Compound, Space group, Theory, Magnetic moment [μB per atom]
Ca4F5N, Immm, HSE06, 0.00